r²SCAN predicts that KCu7S4 in P1 has a volume of 16.3 Å³/atom.